First-principles data

Task: estimate the DFT-HSE06 result for interstitial Rh in wurtzite GaN [P63mc] (charge +2, spin 1/2, about Cs symmetry, nucleus: Ga with 4 N at 1.82 to 2.07 Å and 1 Rh at 2.29 Å, 2.29 Å from the atom with the most spin).
Answer: quadrupole coupling eQVzz/h of ⁶⁹Ga -67.4 MHz, field-gradient asymmetry η 0.17, net spin on the atom (in its Voronoi cell) -0.004 electrons, net s spin on the atom (in its PAW sphere) -0.002 electrons, net p spin on the atom (in its PAW sphere) -0.001 electrons and net d spin on the atom (in its PAW sphere) -0.001 electrons